First-principles data

PBEsol gives Ga₂Al₂P₃As (Amm2) (+1.8% shear strain between [001] and [010]) an ε(0) of 12.0.
PBE+D3(BJ) gives MgZnBr4 (P2/m) an ε(0) of 8.5.
LDA gives rutile SnO₂ (remark: doubtful) an ε(0) of 11.8. In the lab, SnO2 (P42/mnm) shows a static permittivity of 9 (ceramic).
PBEsol predicts that spinel MgGa₂O₄ (Fd3̄m) has an ε(0) of 10.1. In experiments on MgGa2O4 (Fd-3m), the static permittivity is 9.3 (spinel, maximum value among ceramics).
PBEsol predicts that Ga₃P₂As (P3m1) (at 2 GPa) has an ε(0) of 13.2.
PBE+D3(BJ) predicts that α-V2O5 (Pmmn) (at 1 GPa) has an ε(0) of 19.5. Measurements on V2O5 (Pmmn) at ambient pressure find a static permittivity of 13.8.
PBEsol gives alpha-quartz SiO₂ (+2.4% biaxial strain in the (0001) plane, other dimensions held) an ε(0) of 4.5. Experiment gives unstrained SiO2 (quartz, P3121) a static permittivity of 4.68 (single crystal).
PBEsol predicts that 4H-SiC (+4.5% biaxial strain in the (0001) plane, other dimensions held) has an ε(0) of 11.2. Experimentally, SiC (4H, P63mc) has a static permittivity of 10 (298 K, undoped).